Compound & Space group & Case & Theory & Result \\
\hline
MgHg2S3 & Imm2 & - & PET-MAD-S 1.6 (machine-learned potential) & energy of formation -0.70 eV per atom \\
ordered AlP0.25As0.25Sb0.5 & P3m1 & (11-20) surface, 10.3 Å thick film & PBEsol & calculated band gap 1.00 eV \\